{"compound": "TiRh3", "space_group": "P63/mmc", "system": "(10-11) surface, 9.5 Å film", "method": "r²SCAN", "electron work function [eV]": 4.4}
{"compound": "MnPdS2", "space_group": "R-3m", "method": "vdW-DF-C09", "electronic density of states near the Fermi level (within about 0.2 eV) [states/eV per atom]": 0.581, "average Fermi velocity [10⁵ m/s]": 2.951, "spin polarization ratio near the Fermi energy [%]": 38.02, "highest spin moment of any atom [μ_B]": 1.999}
{"compound": "orthorhombic BaSi₂", "space_group": "Pnma", "system": "F substitutional on Si (site 1 of 3), 3.12% F doping", "method": "r²SCAN", "total spin moment per cell [μ_B]": 1}
{"compound": "Al1 La3 Mg1", "space_group": "Cmcm", "system": "(001) surface plane, 5.4 Å thin film", "method": "HSE", "computed electronic band gap [eV]": 0.0}
{"compound": "Hf1 S4 Se4 Sn3", "space_group": "Cm", "system": "sheet, 1L", "method": "HSE06+D3", "⟨d_NN⟩ [Å]": 2.571, "thickness between the outermost atoms [Å]": 3.108, "a-axis lattice constant [Å]": 6.457, "unit-cell edge length b [Å]": 7.457}
{"compound": "Mo6 Nb1 Ta1 Ti1", "space_group": "P312", "method": "SevenNet-0 (machine-learned potential)", "formation enthalpy [eV atom⁻¹]": -0.2}
{"compound": "hexagonal Gd₂O₃", "space_group": "P3̄m1", "method": "PBEsol+U", "highest spin moment of any atom [μ_B]": 6.848}
{"compound": "Y3ZnGa2", "space_group": "P-3m1", "system": "neutral Y vacancy (next to 5 Ga and 3 Zn), 36-atom cell, from the pure elements", "method": "GGA-PBEsol", "formation energy [eV]": 2.1}
{"compound": "ordered LaAl₀.₂₅In₀.₇₅Se₂", "space_group": "Cm", "method": "r²SCAN", "electron effective mass [m₀]": 0.87}
{"compound": "ordered ZrBr₀.₅Cl₂.₅", "space_group": "Amm2", "method": "rev-vdW-DF2", "electronic density of states near the Fermi level (within about 0.4 eV) [states/eV per atom]": 0.547}
{"compound": "Al1 Fe4 W1", "space_group": "F4̄3m", "system": "neutral Al on the W site, 24-atom supercell", "method": "r²SCAN", "electronic density of states near the Fermi level (within about 0.4 eV) [states/eV per atom]": 0.631, "spin polarization ratio near the Fermi energy [%]": 7.93, "total spin moment per cell [μ_B]": 32.75, "highest spin moment of any atom [μ_B]": 2.307}
{"compound": "Yb3Cu4Si4", "space_group": "C2/m", "system": "Al substituting for Si (6-fold site), 1 in 12", "method": "GGA-PBEsol", "substitution energy [eV]": 0.6}
{"compound": "Bi2 Pt1 Sr6", "space_group": "P6̄2m", "system": "(101̄0) surface plane, 22.9 Å thin film", "method": "r²SCAN", "⟨d_NN⟩ [Å]": 3.319, "height difference between the highest and lowest nuclei in the film [Å]": 21.81, "shortest interatomic distance [Å]": 3.135}
{"compound": "Al1 Cu1 Ni1 Ti1", "space_group": "Imm2", "method": "MACE-MPA-0 (machine-learned potential)", "G_VRH [GPa]": 59.52, "polycrystalline Young's modulus (Hill) [GPa]": 157.7, "C11 [GPa]": 187.8, "C12 [GPa]": 131.4, "C44 [GPa]": 97.61, "ν_H": 0.325}
{"compound": "Mg1 Mo1 N2", "space_group": "P6₃/mmc", "system": "Hf substitutional on Mo, 1 out of 8", "method": "SOGGA11", "computed HOMO-LUMO gap [eV]": 0.000}
{"compound": "Al3 Ni1 Pt2", "space_group": "R3m", "system": "neutral interstitial Al, 24-atom host supercell, chemical potentials taken from the elemental phases", "method": "r²SCAN", "remark": "doubtful: a reported test of magnetic order or of stability may not show what is said of it", "formation energy [eV]": -2.7}
{"compound": "Ge1 Se6 Sn2", "space_group": "C2/m", "method": "rev-vdW-DF2", "electronic density of states near the Fermi level (within about 0.2 eV) [states/eV per atom]": 0.178}
{"compound": "ε-Ti₂N", "method": "HSE", "electronic density of states near the Fermi level (within about 0.4 eV) [states/eV per atom]": 0.351}
{"compound": "Al2 Co4 Nb1 Ti1", "space_group": "P4̄m2", "system": "Ta substitutional on Ti, 1 out of 4", "method": "r2SCAN+rVV10+SOC", "electronic density of states near the Fermi level (within about 0.4 eV) [states/eV per atom]": 0.779}
{"compound": "Bi1 La1 O4", "space_group": "P2₁/c", "system": "S substitutional on O (site 4 of 4), 1 out of 16", "method": "r²SCAN", "a-axis lattice constant [Å]": 8.151, "unit-cell edge length b [Å]": 5.778, "c lattice constant [Å]": 8.039, "⟨d_NN⟩ (dopant site, 2-fold coordination) [Å]": 2.491, "ΔV/V (per-atom volumes) [%]": 4.138}
{"compound": "Bi1 Sc4 Se1 Te2", "space_group": "P2/m", "system": "W substitutional on Bi, 1 out of 4", "method": "r2SCAN+SOC", "electronic density of states near the Fermi level (within about 0.4 eV) [states/eV per atom]": 0.573}
{"compound": "SrAuSbTe3", "space_group": "P21/m", "method": "GGA-PBEsol", "wavenumber of the lowest-lying optical phonon at the Brillouin zone centre (negative if imaginary) [cm⁻¹]": 25.09}
{"compound": "WSeTe", "space_group": "Pmmn", "system": "sheet, 1 layer", "method": "rVV10", "cleavage energy [J/m²]": 0.4}
{"compound": "TiNiSi-type LaPdSn", "method": "HSE", "formation enthalpy [eV atom⁻¹]": -1.1}